First-principles data

Calculations on tetragonal SnZnMn6N2 (P4/mmm, no. 123) with MACE-MPA-0 (machine-learned potential) yield a ΔE_f of -0.3 eV atom⁻¹. Calculations on orthorhombic HgMgTe2 (Pmn21, no. 31) (ε_[010] = +0.75%, uniaxial) with PBEsol+D3 yield a directional harmonic mean hole mass ⟨1/m_h*⟩⁻¹ of 0.179 m₀. With DFT-r2SCAN, we obtain for orthorhombic NbZr3Si2 (Cmcm, no. 63) a ΔE_f of -0.8 eV atom⁻¹. With DFT-PBEsol, we obtain for rhombohedral VCsCl6 (R-3m, no. 166) a theoretical E_gap of 0.7 eV. Calculations on tetragonal SnGeP2 (I-42d, no. 122) with DFT-r2SCAN yield an average volume per atom of 23 A^3/atom. Calculations on orthorhombic CoYSm (Immm, no. 71) (biaxial ε_∥ = +1%, (100) plane) with DFT-PBEsol (remark: doubtful) yield an a-axis lattice constant of 3.652 Å, a b-axis length of 6.892 Å, a c of 11.79 Å, a density of 6.673 g/cc, a mean nearest-neighbour distance of 2.603 Å and a shortest Y–neighbor distance in the first coordination shell of 2.754 Å. Calculations on monoclinic MoLa4SbSe2 (P2/m, no. 10) with DFT-r2SCAN yield a ΔE_f of -1.2 eV atom⁻¹. Calculations on orthorhombic W2NbGe2Si4 (Fmm2, no. 42) (-2.25% [010] uniaxial strain, lateral dimensions fixed) with DFT-PBEsol yield a density of states within about 0.2 eV of the Fermi energy of 0.281 states/eV per atom, a total energy per atom referenced to zero strain of 11.05 meV/atom and a uniaxial stress (+ tensile, − compressive) of -11.51 GPa. With PET-OMAD-S (machine-learned potential), we obtain for W3Sn (Pm-3n) a speed of sound (longitudinal, polycrystalline) of 4.824 km s⁻¹, an aggregate shear-wave velocity V_S of 2.550 km s⁻¹ and a Debye temperature from elastic constants of 333.3 K. Calculations on rhombohedral HgP2 (R3m, no. 160) with optPBE-vdW yield a ΔE_f of 0.0 eV atom⁻¹. With HSE06@PBE, we obtain for orthorhombic AlGa5P2As4 (Pmm2, no. 25) a theoretical lowest direct band-gap energy E_dir of 1.916 eV. With PBEsol+DMFT, we obtain for Ta2Mn3Al (P4/mmm) a theoretical E_gap of 0.0 eV. With PET-OMat-S (machine-learned potential), we obtain for orthorhombic Pd2Ir (Pnma, no. 62) (remark: without LO-TO splitting) an ω_max(Γ) of 215 1/cm. Calculations on tetragonal Al3Pt4ErSr2 (P-4m2, no. 115) with PET-OMat-S (machine-learned potential) yield an average volume per atom of 22 A^3/atom. With rev-vdW-DF2, we obtain for I (I4/mmm) (at 2 GPa) a density of states within about 0.2 eV of the Fermi energy of 0.493 states/eV per atom and a mean carrier speed at the Fermi energy of 12.38 10⁵ m/s. Calculations on monoclinic MoMn2 (C2/m, no. 12) with SevenNet-l3i5 (machine-learned potential) yield a Hill-averaged shear modulus G_H of 50.22 GPa, a Hill Young's modulus E_H of 137.1 GPa, a ν (Hill average) of 0.365, a speed of sound (longitudinal, polycrystalline) of 5.112 km s⁻¹, an aggregate shear-wave velocity V_S of 2.356 km s⁻¹ and a Debye temperature from elastic constants of 339.7 K.